DFT results

r2SCAN+rVV10 gives the band of the O-H stretch of OH bonded to Si (2 modes per cell) on dried non-crystalline SiO2 with strained, surface-exposed Si and an areal density of 1.4 free OH per nm² (1.5 nm² cell) (remark: such values missed their lab check in r2SCAN+rVV10; one small patch, and a learned potential made the glass) an intensity-weighted mean harmonic frequency of 3847 cm-1, an anharmonic wavenumber estimated from a Morse potential of 3661 cm-1 and a harmonic vibrational frequency upon H-to-D isotopic substitution of 2801 cm-1. r2SCAN+rVV10 predicts that the band of the bend of SiH bonded to Ge and two Si (2 modes per cell) at the reacting site after the step SiH2Cl* → SiH* + HCl(g) (at two bonded surface atoms (Ge-SiH2Cl and Ge-H)) on otherwise hydrogen-terminated Si(110) surface (1.3 nm² cell) (remark: the product may have lower forms) has an intensity-weighted mean harmonic frequency of 635 cm-1 and a harmonic vibrational frequency upon H-to-D isotopic substitution of 471 cm-1.